First-principles data

Q: What does MS2 give for neutral As$_{\mathrm{i}}$ in hexagonal NbTiCAs (P6$_3$mc) (32 atoms per supercell)?
A: The mean density of states in a window of roughly ±0.4 eV centred on E$_F$ is 0.342 states/eV per atom.

Q: What does LDA give for orthorhombic GaAlTiLi (Pmm2)?
A: The mean density of states in a window of roughly ±0.4 eV centred on E$_F$ is 0.422 states/eV per atom.

Task: estimate the HSE result for tetragonal Ta$_3$HfC$_4$ (I4/mmm).
Answer: mean density of states in a window of roughly ±0.4 eV centred on E$_F$ 0.242 states/eV per atom

Task: estimate the HSE result for neutral Ta$_{\mathrm{i}}$ in hexagonal Ta$_3$B$_2$As (P6$_3$/mmc) (36 atoms per supercell).
Answer: mean density of states in a window of roughly ±0.4 eV centred on E$_F$ 0.187 states/eV per atom